Calculated properties

Compound & System & Functional & Remark & Result \\
\hline
adsorbate-free Ru (0001) facet & C atom (bonded to 3 H and Pt; one of 3 alike) of intact adsorbed Pt(MeCp)Me3, coverage = 0.99/nm2 & PBEsol ΔSCF on r2SCAN+rVV10 geometries & its lab check passed, but had no case like this; partly dissociated, with a bond stretched by over 18%; at best metastable, as a reacted form is lower & E_B(C 1s) (E_F = 0, calibrated to one experimental line) 283.33 eV \\
a-Al2O3 functionalized with OH at 7.2 groups/nm² & C atom (bonded to 2 H, C and S) of intact adsorbed HexSH, coverage = 0.45/nm2 & HSE06 ΔSCF on r2SCAN+rVV10 geometries & its lab check passed, but had no case like this; one small patch, and a learned potential made the glass; the surface is metastable, as it has a lower form & binding energy E_b of the carbon 1s level with respect to the vacuum level of the surface without adsorbates (calibrated to one measured line) 291.02 eV \\
hydroxyl-terminated monoclinic HfO2 (-111) (terminal OH: 2.3 nm⁻², bridging OH: 2.3 nm⁻², H2O: 2.3 nm⁻²) & C atom (bonded to O and 2 C; one of 2 alike) of intact adsorbed acetylacetone (enol), coverage = 0.76/nm2 & r2SCAN ΔSCF on r2SCAN+rVV10 geometries & its lab check passed, but had no case like this; at best metastable, as a reacted form is lower; less sure, as electrons probably drifted into a level that the hole pulls down & binding energy E_b of the carbon 1s level with respect to the vacuum level of the surface without adsorbates (calibrated to one measured line) 292.78 eV \\
Si0.5Ge0.5(100) passivated with OH on the Si end and H on the Ge end of every dimer, switching sides from one dimer to the next in the row & C atom (in C2H5Zn; bonded to 2 H, C and Zn) of reacted ZnEt2 (split into C2H5Zn (on Ge and O) and C2H5 (on Si)), coverage = 0.82/nm2 & HSE06 ΔSCF on r2SCAN+rVV10 geometries & its lab check passed, but had no case like this; one random arrangement of the alloy; other products may be lower & binding energy E_b of the carbon 1s level with respect to the vacuum level of the surface without adsorbates (calibrated to one measured line) 288.30 eV \\
bare Ge(100), with buckled dimers (p(2×2)) & C atom (bonded to H, 2 C and Hf; one of 5 alike) of intact adsorbed HfCp(NMe2)3, coverage 0.78 per nm² & r2SCAN ΔSCF on r2SCAN+rVV10 geometries & its lab check passed, but had no case like this; partly dissociated, with a bond stretched by over 18%; less sure, as electrons probably drifted into a level that the hole pulls down & binding energy E_b of the carbon 1s level with respect to the vacuum level of the surface without adsorbates (calibrated to one measured line) 290.14 eV \\
dehydrated a-SiO2 (strained, exposed Si sites, 1.4 free OH nm⁻²) & C atom (bonded to N and 3 C; one of 2 alike) of intact adsorbed SiH2(NHtBu)2, coverage = 0.69/nm2 & PBEsol ΔSCF on r2SCAN+rVV10 geometries & its lab check passed, but had no case like this; one small patch, and a learned potential made the glass; the surface is metastable, as it has a lower form & binding energy E_b of the carbon 1s level with respect to the vacuum level of the surface without adsorbates (calibrated to one measured line) 292.47 eV \\
clean monoclinic ZrO2(001) slab & C atom (in C2H5S; bonded to 3 H and C) of reacted EtSH (split into C2H5S (on Zr) and H (on O)), coverage = 0.93/nm2 & HSE06 ΔSCF on r2SCAN+rVV10 geometries & its lab check passed, but had no case like this; the surface is metastable, as it has a lower form; other products may be lower & binding energy E_b of the carbon 1s level with respect to the vacuum level of the surface without adsorbates (calibrated to one measured line) 289.96 eV \\
Si(100)-(2×1), with one F on each dimer atom & C atom (in C4H10Al; bonded to 3 H and C; one of 2 alike) of reacted AlEt3 (split into C4H10AlF (with F from the slab, on F) and C2H5 (on Si)), coverage 0.85 per nm² & HSE06 ΔSCF on r2SCAN+rVV10 geometries & its lab check passed, but had no case like this; other products may be lower & binding energy E_b of the carbon 1s level with respect to the vacuum level of the surface without adsorbates (calibrated to one measured line) 290.11 eV \\
adsorbate-free Cu (111) facet & C atom (bonded to O and Ru, and to Cu of the surface; one of 2 alike) of intact adsorbed RuCpEt(CO)2, coverage = 1.14/nm2 & r2SCAN ΔSCF on r2SCAN+rVV10 geometries & its lab check passed, but had no case like this & E_B(C 1s) (E_F = 0, calibrated to one experimental line) 285.94 eV \\
hydroxylated anatase TiO2(001), with 4.7 terminal OH per nm² & C atom (bonded to H, C and N; one of 2 alike) of intact adsorbed 1,3-dimethylimidazol-2-ylidene, coverage 0.78 per nm² & HSE06 ΔSCF on r2SCAN+rVV10 geometries & the real surface's full reconstruction is left out; at best metastable, as a reacted form is lower & binding energy E_b of the carbon 1s level with respect to the vacuum level of the surface without adsorbates (calibrated to one measured line) 291.51 eV \\
fluorinated wurtzite ZnO(10-10), with 11.9 F per nm² & C atom (in C2H6In; bonded to 3 H and In; C-In 2.13 Å) of reacted InMe3 (split into C2H6In (on F and O) and CH3 (on Zn)), coverage 0.75 per nm² & PBEsol ΔSCF on r2SCAN+rVV10 geometries & its lab check passed, but had no case like this; the surface is metastable, as it has a lower form; other products may be lower & binding energy E_b of the carbon 1s level with respect to the vacuum level of the surface without adsorbates (calibrated to one measured line) 289.92 eV \\
clean (0001) surface of β-Si3N4 & C atom (in C3H7O; bonded to H, O and 2 C) of reacted AlMe2(OiPr) (split into Al (on N), 2 × CH3 (on Si) and C3H7O (on Si)), coverage = 0.67/nm2 & PBEsol ΔSCF on r2SCAN+rVV10 geometries & its lab check passed, but had no case like this; the surface is metastable, as it has a lower form; other products may be lower & binding energy E_b of the carbon 1s level with respect to the vacuum level of the surface without adsorbates (calibrated to one measured line) 292.23 eV \\
bare Mo(110) & C atom (in C10H9Ni; bonded to 2 C, and to 3 Mo of the surface) of reacted NiCp2 (split into C10H9Ni (on Mo) and H (on Mo)), coverage 0.89 per nm² & r2SCAN ΔSCF on r2SCAN+rVV10 geometries & its lab check passed, but had no case like this; other products may be lower & E_B(C 1s) (E_F = 0, calibrated to one experimental line) 283.61 eV \\